Compound & Symmetry & Method & Result \\
\hline
Ag3Au3In2 & Pmmm & DFT-r2SCAN & electronic density of states N(E$_F$) with SO coupling 0.28 per eV per atom \\
Ca3Au9Zn2 & Immm & DFT-r2SCAN & electronic density of states N(E$_F$) with SO coupling 0.34 per eV per atom \\
Mg8PdPt2 & Immm & DFT-r2SCAN & electronic density of states N(E$_F$) with SO coupling 0.31 per eV per atom \\
La$_4$GeBi$_2$Se & P2/m & r²SCAN+rVV10 & electronic density of states N(E$_F$) with SO coupling 0.14 per eV per atom \\
Ga$_{13}$Sn$_3$ & Amm2 & DFT-r2SCAN & electronic density of states N(E$_F$) with SO coupling 0.39 per eV per atom \\
ScIr2Zn & P4/mmm & DFT-r2SCAN & electronic density of states N(E$_F$) with SO coupling 0.31 per eV per atom; cohesive energy with SOC 5.23 eV/atom \\
KAuAmSe$_3$ & Cmcm & r²SCAN+rVV10 & electronic density of states N(E$_F$) with SO coupling 0.37 per eV per atom \\
Mg$_8$Rh$_2$Au & C2/m & DFT-r2SCAN & electronic density of states N(E$_F$) with SO coupling 0.33 per eV per atom \\
La$_3$RuPt & Pnma & DFT-r2SCAN & electronic density of states N(E$_F$) with SO coupling 0.71 per eV per atom; cohesive energy with SOC 5.24 eV/atom \\
PtAg$_8$ & I4/mmm & DFT-r2SCAN & electronic density of states N(E$_F$) with SO coupling 0.25 per eV per atom \\
Ni$_2$TaIn & P4/mmm & DFT-r2SCAN & electronic density of states N(E$_F$) with SO coupling 0.45 per eV per atom \\
HfRhIr$_2$ & P4/mmm & DFT-r2SCAN & electronic density of states N(E$_F$) with SO coupling 0.69 per eV per atom; cohesive energy with SOC 6.84 eV/atom \\
LaIr$_2$Zn$_5$ & Immm & DFT-r2SCAN & electronic density of states N(E$_F$) with SO coupling 0.35 per eV per atom; cohesive energy with SOC 3.38 eV/atom \\
NiPtRhO$_6$ & P$\bar{3}$1c & r²SCAN+U & electronic density of states N(E$_F$) with SO coupling 0.37 per eV per atom \\
Ba2Sn3Bi2 & C2/m & r²SCAN+rVV10 & electronic density of states N(E$_F$) with SO coupling 0.56 per eV per atom \\
Y$_5$Mn$_2$Bi & I4/mcm & DFT-r2SCAN & electronic density of states N(E$_F$) with SO coupling 0.81 per eV per atom \\